Crystal & Space group & System & Method & Result \\
\hline
LaAu3 & P63/mmc & - & r2SCAN & compression modulus 84 GPa \\
BaZnIn3 & I4mm & - & r2SCAN & E_f -0.48 eV/atom \\
CdCuLa2As2O2 & P-4m2, no. 115 & - & r2SCAN & free-carrier plasma energy without interband screening 2.47 eV; minimum unscreened ħω_p over polarizations 0.57 eV; lowest plasmon energy 1.35 eV; width of the transparent window on the high-energy side of the plasmon 0.92 eV; solar absorptance of an opaque sample 67 %; luminous transmittance of a 10 nm thick film 78 % \\
Zn2CuIr & Pmmn, no. 59 & 193Ir Mössbauer spectrum & r2SCAN & isomer shift at Ir nuclei with respect to a metallic Ir absorber -0.34 mm/s \\